Simulation summary

With transition-state theory on ωB97M-V//r2SCAN+rVV10, we obtain for ZrCl4 adsorbed on a full inhibitor layer of butanethiol (bound by BuSH + OH* → C4H9S* + H2O; 3.3 per nm²), less one molecule per cell, on amorphous HfO2 with 6.7 OH per nm² (1.19 nm² cell) (remark: not checked against measurements; one patch of a glass that a learned potential made; with estimated vibrations) a Arrhenius activation energy of molecular desorption (250 °C) of 1.81 eV, a log10 of the rate constant of molecular desorption in s⁻¹ (150 °C) of -2.5, a log10 of the rate constant of molecular desorption in s⁻¹ (250 °C) of 1.6 and a log10 of the rate constant of molecular desorption in s⁻¹ (350 °C) of 4.4.
With rev-vdW-DF2//r2SCAN+rVV10, we obtain for the reaction MoO2Br2 → MoO2Br* + Br* at a full inhibitor layer of (dimethylamino)trimethylsilane (bound by SiMe3(NMe2) → SiC5H14N* + ½ H2; 2.0 per nm²) on W(110) (clean surface) (1.48 nm² cell) (remark: not checked against measurements; a higher saddle may lie on the way) a transition-state energy (relative to the separated reactants) of -3.59 eV, an activation barrier (from the adsorbed state) of 0.38 eV and a shift of the transition-state energy by the inhibitor (inhibited less uninhibited surface, each at its best site) of 1.44 eV.
Calculations on the reaction [C2H5S2]* + Ru(EtCp)2 → EtCp* + [C2H5S2]Ru(EtCp)* (Ru(EtCp)2 = bis(ethylcyclopentadienyl)ruthenium) at a full inhibitor layer of 1,2-ethanedithiol (bound by ethanedithiol → C2H5S2* + ½ H2; 3.4 per nm²), less one molecule per cell, on bare (100) face of TiN (1.78 nm² cell) with r2SCAN+rVV10 (remark: an unconfirmed saddle; other bonds change too; the reference layer relaxed to a lower form) yield a reacting Ru-S distance at the transition state of 2.99 Å, a reacting C-Ti distance at the transition state of 2.62 Å, a reacting Ru-C distance at the transition state (shortest of 5) of 2.35 Å and a reacting Ru-C distance at the transition state (longest of 5) of 2.89 Å.
With rev-vdW-DF2//r2SCAN+rVV10, we obtain for the reaction [C2H3O2]* + HfCp2Me2 → Me* + [C2H3O2]Hf(C5H5)2Me* (HfCp2Me2 = bis(cyclopentadienyl)dimethylhafnium) at a full inhibitor layer of acetic acid (bound by AcOH → C2H3O2* + ½ H2; 7.6 per nm²), less one molecule per cell, on bare Ru(0001) (1.57 nm² cell) (remark: not checked against measurements; an unconfirmed saddle) a transition-state energy (relative to the separated reactants) of 1.79 eV and an activation barrier (from the adsorbed state) of 2.21 eV.
With transition-state theory on ωB97M-V//r2SCAN+rVV10, we obtain for the reaction O-H* + Mo(MeCp)(CO)2(NO) → O-Mo(CO)2(NO)* + MeCpH (Mo(MeCp)(CO)2(NO) = dicarbonyl(methylcyclopentadienyl)(nitrosyl)molybdenum) at a full inhibitor layer of (dimethylamino)trimethylsilane (bound by SiMe3(NMe2) + H* → SiC3H9* + C2H7N; 2.8 per nm²), less one molecule per cell, on amorphous SiO2 with 4.1 OH per nm² (1.45 nm² cell, gas at 10 Pa) (remark: not checked against measurements; from a constrained structure, not a true saddle; includes a rearrangement of the surface; one patch of a glass that a learned potential made; the slab has a lower form; with estimated vibrations) a log10 of the reverse rate constant in s⁻¹ (250 °C) of 9.0.